{"compound": "KPH", "space_group": "#1", "system": "uniaxially strained by +3% along [100], zero transverse strain", "method": "vdW-DF2", "electron effective mass [m0]": 0.47}
{"compound": "YTaN2O", "space_group": "#69", "method": "HSE06 hybrid DFT", "remark": "doubtful", "electron effective mass [m0]": 0.36}
{"compound": "YGeTaO6", "space_group": "#163", "method": "DFT (PBEsol)", "electron effective mass [m0]": 0.99}
{"compound": "Si4H8N2S2", "space_group": "#15", "system": "ε_biax = -1% in the (100) plane", "method": "DFT-LDA", "electron effective mass [m0]": 0.97}
{"compound": "SnGeS2Se2", "space_group": "#8", "system": "ε_biax = -1% in the (100) plane", "method": "r2SCAN+D3(BJ)", "remark": "doubtful", "electron effective mass [m0]": 0.41}
{"compound": "C4H4N8", "space_group": "#14", "method": "DFT-LDA", "electron effective mass [m0]": 1.63}
{"compound": "NiZrO3", "space_group": "#148", "method": "DFT (PBEsol)", "electron effective mass [m0]": 2.01}
{"compound": "CsMg3ZnPAs2", "space_group": "#25", "method": "DFT-LDA", "electron effective mass [m0]": 0.20}
{"compound": "ZrW2Se8", "space_group": "P-3m1", "method": "r2SCAN+rVV10", "remark": "doubtful", "electron effective mass [m0]": 0.71}
{"compound": "C7H8N4Te", "space_group": "#4", "system": "ε_biax = -2% in the (010) plane", "method": "LAK", "remark": "doubtful", "electron effective mass [m0]": 4.59}
{"compound": "ScAg3As2O8", "space_group": "C2/m", "system": "+2.4% biaxial strain in the (100) plane, other dimensions held", "method": "r2SCAN meta-GGA", "electron effective mass [m0]": 0.38}
{"compound": "YAlGaN3", "space_group": "Imm2", "system": "on the lattice of YScGaN3", "method": "DFT (PBEsol)", "electron effective mass [m0]": 0.14}
{"compound": "KInBa2Br6", "space_group": "#146", "method": "DFT (PBEsol)", "electron effective mass [m0]": 1.31}
{"compound": "C2Cl4N3P", "space_group": "Cmcm", "system": "at 1.5 GPa", "method": "TASK", "remark": "doubtful", "electron effective mass [m0]": 4.60}
{"compound": "K2LaReN4", "space_group": "I-4", "method": "HSE06 hybrid DFT", "remark": "doubtful: it relaxed to a cell whose proportions differ from the given one's by over 8%", "electron effective mass [m0]": 0.87}
{"compound": "SrCaS2O8", "space_group": "#148", "method": "r2SCAN meta-GGA", "electron effective mass [m0]": 0.49}